DFT results

Task: estimate the r2SCAN result for α-NaSbS<sub>2</sub>(111).
Answer: surface energy 0.26 J/m²

Task: estimate the G0W0@r²SCAN result for K2BaMo2O8 (R-3m) (gap: G0W0).
Answer: theoretical least direct gap by G0W0, before the exciton 7.42 eV